DFT results

| crystal | system | functional | principal ¹³C hyperfine value (smallest in size) [MHz] | principal ¹³C hyperfine value (middle in size) [MHz] | principal ¹³C hyperfine value (largest in size) [MHz] | core-polarization part of the isotropic ¹³C hyperfine coupling [MHz] |
|---|---|---|---|---|---|---|
| cubic diamond (C) | substitutional nickel impurity (Ni_C), charge -2, spin 1, about C3v symmetry, nucleus: C with 3 C at 1.48 Å and 1 Ni at 1.77 Å, 1.77 Å from the atom with the most spin | HSE06 | -4.26 | -7.14 | -7.14 | 0.26 |
| 4H-SiC | scandium dopant on a silicon site (Sc_Si), 4H polytype, charge 0, spin 1/2, on the quasi-cubic site of Si, about Cs symmetry, nucleus: C with 3 Si at 1.86 to 1.88 Å and 1 Sc at 2.16 Å, with the most spin | HSE06 | 3.18 | 3.32 | 154 | -58.1 |